Simulation summary

a-HfO2 (F coverage: 6.7 nm⁻²), reaction HfCp(NMe2)3 → Hf(C5H5)(NMe2)2* + NMe2* (HfCp(NMe2)3 = (cyclopentadienyl)tris(dimethylamido)hafnium), 1.19 nm² supercell, gas pressure 10 Pa / transition-state theory on r2SCAN+rVV10 (remark: this method missed its lab check on sticking probabilities; a higher saddle may lie on the way; no saddle was found; one patch of a glass that a learned potential made; the slab has a lower form) / log10 of the gross forward rate per site in s⁻¹ at 250 °C, not corrected for the reverse reaction 4.1
clean TiN(100) surface, reaction Ru(chd)(CO)3 → Ru(chd)(CO)2* + CO* (Ru(chd)(CO)3 = tricarbonyl(1,3-cyclohexadiene)ruthenium) at a full inhibitor layer of aniline (bound by aniline → C6H6N* + ½ H2; 4.5 per nm²), less one molecule per cell,, 1.78 nm² supercell, gas pressure 10 Pa / transition-state theory on rev-vdW-DF2//r2SCAN+rVV10 (remark: not checked against measurements; a higher saddle may lie on the way; no saddle was found; the products lie above the transition state; with estimated vibrations) / log10 of the gross forward rate per site in s⁻¹ at 250 °C, not corrected for the reverse reaction -6.0